Simulation summary

DD-RSH-CAM gives Re_{Dy} in Dy₂O₃ (dysprosium sesquioxide) (Ia-3) (Wyckoff 8a site, 6-fold coordinated by O, mean neighbour distance 2.28 Å) a Re–O nearest-neighbour bond length for charge +4 of 1.86 Å, a Δr(Re) from the lattice site, q = +4 of 0.00 Å, a Re–O nearest-neighbour bond length for charge +3 of 1.92 Å, a Δr(Re) from the lattice site, q = +3 of 0.00 Å, a Re–O nearest-neighbour bond length for charge +2 of 1.96 Å and a Δr(Re) from the lattice site, q = +2 of 0.00 Å.

DFT-HSE06 predicts that Re on Mg's site in MgZnO2 (Pmc21) (an ordered alloy) has a Re–O nearest-neighbour bond length for charge +4 of 1.78 Å, a Δr(Re) from the lattice site, q = +4 of 0.29 Å, a Re–O nearest-neighbour bond length for charge +3 of 1.83 Å, a Δr(Re) from the lattice site, q = +3 of 0.35 Å, a Re–O nearest-neighbour bond length for charge +2 of 1.85 Å and a Δr(Re) from the lattice site, q = +2 of 0.38 Å.